{"formula": "C6H12N2O4", "sg": "P-1", "case": "at 4 GPa", "xc": "LC-ωPBE", "theoretical Eg^dir [eV]": 10.37}
{"formula": "ordered Cu3VS2Te0.5Se1.5", "sg": "Cm", "case": "biaxially strained by +1% in the (001) plane", "xc": "DFT (PBEsol)", "theoretical Eg^dir [eV]": 0.861}
{"formula": "BaAl4O7", "sg": "C2/c", "case": "uniaxial ε_[001] = +3.6%, ε⊥ = 0", "xc": "DFT (PBEsol)", "theoretical Eg^dir [eV]": 3.693}
{"formula": "La2Mo4O15", "sg": "P21/c", "case": "biaxially strained by +0.5% in the (001) plane", "xc": "r2SCAN0+SOC", "theoretical Eg^dir [eV]": 5.749}